DFT results

At the r2SCAN+rVV10 level, CsLiN6 (space group Cmcm) shows a ΔE_f of -0.19 eV per atom.